Calculated properties

Task: estimate the HSE06 hybrid DFT result for the (110) facet of orthorhombic TiWB2 [Amm2] (5.5 Å film).
Answer: work function φ 4.50 eV

Task: estimate the HSE06 hybrid DFT result for a neutral interstitial N atom in rhombohedral Ta2V3Co [R-3m] (24-atom cell).
Answer: density of states within about 0.4 eV of the Fermi energy 0.633 states/eV per atom

Q: What does r2SCAN meta-GGA give for Al substituting for Ga in YCu3Ga2 [P6/mmm] (1 in 12)?
A: The density of states within about 0.4 eV of the Fermi energy is 0.426 states/eV per atom.

Task: estimate the HSE06 hybrid DFT result for a neutral vacancy on the Ta sublattice (next to 8 Ta) in tetragonal Ti2Ta5Nb [I4/mmm] (32-atom cell).
Answer: density of states within about 0.4 eV of the Fermi energy 1.133 states/eV per atom

Q: What does DFT (PBEsol) give for monoclinic TlHfSe2Cl [P21/m]?
A: The transverse sound velocity v_t of the polycrystalline aggregate is 1.314 km/s and the Debye temperature derived from elastic moduli is 144.3 K.

Task: estimate the r2SCAN+D4 result for Cd incorporated on the Zn sublattice (site 3 of 6) in monoclinic BeZn6S4Te3 [Cm] (1 in 12).
Answer: calculated maximum bandgap in the neighbourhood of the Fermi energy 1.486 eV and calculated E_gap (HOMO-LUMO) 1.486 eV

Task: estimate the BEEF-vdW result for Hg incorporated on the In sublattice (12-fold site) in tetragonal LaMnIn5 [P4/mmm] (1 in 20).
Answer: density of states within about 0.4 eV of the Fermi energy 0.608 states/eV per atom, spin polarization around the Fermi energy -29.69 %, total magnetization of the cell 10.83 Bohr magnetons and largest atomic spin magnetic moment 3.018 Bohr magnetons

Q: What does r2SCAN meta-GGA give for monoclinic Ag7In2Sn [Cm]?
A: The density is 9.680 g/cm3, the mean nearest-neighbor separation is 2.919 Å, the cell length a is 15.27 Å, the b-axis lattice constant is 4.237 Å, the c-axis lattice parameter is 5.979 Å and the conventional-cell β is 101.9 °.